Computed values

DFT (PBEsol) gives the (10-10) surface plane of Au2NiMg4 (R-3m) (t_film = 5.2 Å) a surface energy γ of 1.2 J m⁻².
r2SCAN meta-GGA predicts that CuAu2Pd5 (I4/mmm) has an average DOS within approximately ±0.4 eV of the Fermi level of 0.971 states/eV per atom.
SCAN+rVV10 predicts that IrNaRbF6 (P312) has a maximum site-projected spin moment of 0.764 μB.
mTASK gives Ag2GaAlO4 (I-4) a calculated largest energy gap near the Fermi level of 1.561 eV and a calculated occupied-unoccupied gap of 1.561 eV.
optPBE-vdW predicts that a neutral Sn-on-Pt antisite (site 3 of 4) in Pt9Sn2Bi (P4/mmm) (24-atom cell, from the pure elements) (remark: doubtful: it includes the strain energy of another functional's geometry) has a ΔEf of 2.3 eV.
DFT-LDA gives the (100) surface plane of Cu2BaSb2 (P4/nmm) (t_film = 6.9 Å) a vacuum work function of 4.1 eV.
rMGGAC predicts that sulfur replacing selenium (3-fold site) in a sheet of Bi2Se2Te (25% S doping) (remark: doubtful) has an E_vac − E_VBM of 5.8 eV.
HSE06 hybrid DFT predicts that a (110)-oriented film of VTlCs2F6 (about 13 Å thick, with chlorine in place of the outermost fluorine) has an E_vac − E_VBM of 6.3 eV.
r²SCAN+rVV10+SOC gives germanium replacing indium in In2Ti5N3 (R-3m) (1-in-8 replacement) an average DOS within approximately ±0.4 eV of the Fermi level of 0.503 states/eV per atom.
HSE12s gives Sn substituting for Al (site 3 of 3) in Ca2Ag4Al5 (Fmmm) (1 in 15) an average DOS within approximately ±0.4 eV of the Fermi level of 0.286 states/eV per atom.
HSE03 predicts that the neutral boron interstitial in Cu13Au3 (Amm2) (32-atom supercell) has an average DOS within approximately ±0.4 eV of the Fermi level of 0.231 states/eV per atom.
DFT-LDA gives a neutral Bi vacancy (site 2 of 5) in Bi5SbS4Te5 (P1) (30-atom cell, from the pure elements) (remark: doubtful: it includes the strain energy of another functional's geometry) a ΔEf of 2.0 eV.